Simulation summary

Compound	Symmetry	Case	Method	Remark	Result	expt.
tetragonal TiPbO3	-	-	HSE	doubtful	lattice parameter c 4.682 Å	a = 3.895, c = 4.146 Å (tetragonal perovskite, 298 K)
InAt3	C2/m, no. 12	-	optB88-vdW	-	theoretical maximum gap around the Fermi energy 0.778 eV; theoretical E_gap (HOMO-LUMO) 0.778 eV	-
Rh4YSr2Sb3	P-4m2, no. 115	neutral native antimony interstitial, 30 atoms per supercell	GGA-PBEsol	-	DOS within ~0.4 eV of EF 0.600 states/eV per atom	-
ordered Na0.5Li0.5CN	Pmc2_1, no. 26	-	GGA-PBEsol	doubtful: the cell and its end members may not have kept one structure	mixing energy relative to LiCN and NaCN in the Pnma structure 8.305 meV/atom	-